First-principles data

[PET-MAD-S 1.6 (machine-learned potential)] Ag₃AuIn₈ [I4/m, no. 87]: polycrystalline transverse sound velocity = 1.200 km/s, elastic-constant Debye temperature T_D = 143.1 K
[GGA-PBEsol] ScPS₂Se₂ [P1, no. 1]: polycrystalline transverse sound velocity = 2.104 km/s, elastic-constant Debye temperature T_D = 242.1 K